Simulation summary

thermal ALD of Ni on Ni(111) from Ni(CH2CHCH2)Cp, then HCHO, doses: 10 Pa for 2 s then 100 Pa for 10 s, with 5 s purges | a mean-field microkinetic model on optB88-vdW//rev-vdW-DF2 (worse than guessing on published processes) (remark: this model missed its lab check; the model has no sink for the precursor's carbon, so any that stays limits growth; no growth of Ni, with solid C favoured; that may be false, as this functional puts deposition too far uphill) | net Ni loading per cycle at T = 100 °C: 0.00 atoms/nm² | net Ni loading per cycle at T = 200 °C: 0.00 atoms/nm² | net Ni loading per cycle at T = 300 °C: 0.00 atoms/nm² | net Ni loading per cycle at T = 400 °C: 0.12 atoms/nm²